Computed values

An O atom (bonded to 4 In; 2.43 Å from the defect) at an O vacancy (charge +2; the missing O was bonded to 3 In and 1 Zn; nearest metals In at 2.1 Å, Zn at 2.2 Å, In at 2.4 Å, In at 2.9 Å and Ga at 3.0 Å) in amorphous InGaZnO4 was studied in r2SCAN meta-GGA (remark: not checked against measurements; a learned potential made the glass; without the cell's charged background, about 0.2 eV higher per unit of positive charge; with the core hole its sign may differ), where its O 1s binding energy shift in the initial-state approximation, relative to the O mean in the pristine film equals 0.53 eV and its initial-state contribution to the O 1s binding energy shift, referenced to the same atom with no defect present equals 0.24 eV.